Simulation summary

With r²SCAN on r²SCAN+rVV10 geometries, we obtain for a T-phase (P42/nmc) HfO$_2$ (101) film with 6 layers of metal ions and vacuum on both sides (indexed on a 3.6 × 3.6 × 5.2 Å cell, with 2 H2O taken up on each face, doped with 2 Gd for Hf and 1 O vacancy per 45 Å² cell, dopants in the outermost cation layer at the face with the lower vacuum level before doping) (remark: not checked against measurements; includes the doped film's leaving its phase) a solution energy (taking up bixbyite Gd2O3 and giving off monoclinic HfO2) of -0.849 eV per Gd.